First-principles data

compound	space group	method	result
Hf2Rh5AlB2	P4/mbm	r²SCAN	shortest Rh–B bond length 2.22 Å; shortest Hf–B bond length 2.59 Å; shortest Rh–Al bond length 2.62 Å
Ba3Sn9Bi2	Immm	r²SCAN	smallest tin–tin separation d_min 2.96 Å; shortest Sn–Bi bond length 3.25 Å; shortest Ba–Sn bond length 3.64 Å
SrPdZn	Pnma	r²SCAN	shortest Pd–Zn bond length 2.66 Å; shortest Sr–Pd bond length 3.13 Å
Nb5Ir4Zn	P4/mmm	r²SCAN	shortest Nb–Ir bond length 2.78 Å; shortest Nb–Zn bond length 2.84 Å
Rb2Pu3O8(TeO3)2	P-1	r²SCAN	shortest Pu–O bond length 1.77 Å; shortest Te–O bond length 1.86 Å; shortest Rb–O bond length 2.89 Å
Y3Rh2AuIn3	P-62m	r²SCAN	shortest Au–In bond length 2.82 Å; shortest Rh–In bond length 2.82 Å; shortest Y–Rh bond length 3.02 Å
ZrCoAl5	P4/mmm	r²SCAN	shortest Co–Al bond length 2.42 Å; smallest aluminum–aluminum separation d_min 2.58 Å; shortest Zr–Al bond length 2.89 Å
WRuRhIr	Pmmm	r²SCAN	shortest Rh–Ir bond length 2.70 Å; shortest W–Ru bond length 2.70 Å
FeZrBr7	Pc	r2SCAN+U+rVV10	shortest Fe–Br bond length 2.28 Å; shortest Zr–Br bond length 2.48 Å
ZrNb3Ir6	P21/m	r²SCAN	shortest Nb–Ir bond length 2.68 Å; smallest iridium–iridium separation d_min 2.70 Å; shortest Zr–Ir bond length 2.75 Å
Ni2AuGa	P4/mmm	r²SCAN	shortest Ni–Au bond length 2.61 Å; shortest Ni–Ga bond length 2.61 Å
ZnNiF5	P21/c	r2SCAN+U	shortest Ni–F bond length 1.77 Å; shortest Zn–F bond length 1.95 Å
Y6CoIr	Pmc21	r²SCAN	shortest Y–Co bond length 2.69 Å; shortest Y–Ir bond length 2.72 Å
melilite-type Eu2P3N7	-	r²SCAN	shortest P–N bond length 1.58 Å; shortest Eu–N bond length 2.37 Å
HfTi2NiPd3As4	Pm	r²SCAN	shortest Ni–As bond length 2.40 Å; shortest Pd–As bond length 2.43 Å; shortest Ti–As bond length 2.49 Å; shortest Hf–As bond length 2.68 Å
BaCaGa	C2/m	r²SCAN	smallest gallium–gallium separation d_min 3.06 Å; shortest Ca–Ga bond length 3.11 Å; shortest Ba–Ga bond length 3.50 Å